First-principles data

GGA-PBEsol predicts that Al substituting for Si at the (211) twin boundary in C11b WSi2 (one solute atom per 0.85 nm²) (remark: not checked against measurements) has a segregation energy from a substitutional site in bulk WSi2 (negative if bound) (most stable site) of -0.57 eV.